Simulation summary

Q: What does r2SCAN+rVV10 give for Pmmn Ag3Sn(001) on Immm Nb3B4(001)?
A: The work of separation is 3.05 J/m², the shortest distance across is 2.80 Å and the contact potential is 0.32 eV.

Task: estimate the r2SCAN+rVV10 with HSE06 band edges result for an I-42d ZnSnAs2(100)/Fm-3m MgO(100) stack.
Answer: valence offset (film less substrate) 3.02 eV and conduction offset (film less substrate) -3.03 eV

Task: estimate the r²SCAN result for Ni2Ga3 on O-terminated diamond(001).
Answer: interface energy -2.19 J/m²

Q: What does r2SCAN+rVV10 give for the Im-3m V(111)/P-3m1 SrZn2P2(0001) interface?
A: The shortest distance across is 2.50 Å and the interface dipole is -0.21 eV.

Task: estimate the r2SCAN+rVV10 result for the P-62m TaN(10-11)/P-43m Cu3TaSe4(110) interface (remark: this method failed a lab check: work of separation).
Answer: work of separation 1.27 J/m²

Task: estimate the r2SCAN+rVV10 result for Pnma ZrPtGe(001) on P63/mmc MoSe2(0001) (remark: this method failed a lab check: work of separation).
Answer: work of separation 0.84 J/m²

Q: What does r2SCAN+rVV10 give for the 1T-TaS2–WSe2 monolayer interface?
A: The unrelaxed work of separation is 0.353 J/m², the spacing is 3.198 Å, the work function of the contact is 5.200 eV and the change of vacuum level on adding the sheet is -0.193 eV.

Task: estimate the r2SCAN+rVV10 with HSE06 band edges result for a Pnma SrTa2O6(100)/P-4m2 Ga2AsP(100) [zincblende (110)] stack.
Answer: valence offset (film less substrate) -4.52 eV and conduction offset (film less substrate) -1.47 eV

Task: estimate the r²SCAN result for amorphous Si0.6Ca0.4O1.6 on monolayer MoS2 (remark: a learned potential made the glass; this method failed its lab check).
Answer: insulator density 2.568 g/cm³ and insulator's optical permittivity 2.460

Q: What does r2SCAN+rVV10 give for the Pm-3m FeRh(111)/Fm-3m Pd(111) interface?
A: The work of separation is 4.00 J/m², the shortest distance across is 2.48 Å and the contact potential is -0.63 eV.

Q: What does r2SCAN+rVV10 give for the Pnma BaCO3(100)/Fm-3m ThO2(111) interface?
A: The work of separation is 0.65 J/m², the shortest distance across is 2.41 Å and the interface dipole is -0.46 eV.

Task: estimate the r2SCAN with HSE06 band edges result for ScSn2 on InP(110) (remark: this method failed its lab check).
Answer: electron barrier 0.06 eV and hole barrier 1.28 eV

Task: estimate the r2SCAN+rVV10 result for the P6/mmm NbB2(0001)/P-3m1 SrZn2P2(0001) interface (remark: this method failed a lab check: work of separation).
Answer: work of separation 2.78 J/m²

Task: estimate the r2SCAN+rVV10 with HSE06 band edges result for P-4m2 CdZnTe2(100) [zincblende (110)] on C2/m AlNbO4(001).
Answer: valence offset (film less substrate) 3.52 eV and conduction offset (film less substrate) -0.07 eV

Task: estimate the r2SCAN+rVV10 with HSE06 band edges result for a Cm ScAl3N4(010) [wurtzite (11-20)]/P21/m ZrS3(001) stack.
Answer: valence offset (film less substrate) 0.66 eV and conduction offset (film less substrate) 3.74 eV

Q: What does r2SCAN+rVV10 give for the Cmcm Hf3AlN(021)/I-42d MgSiAs2(101) interface (remark: this method failed a lab check: work of separation)?
A: The work of separation is 2.59 J/m².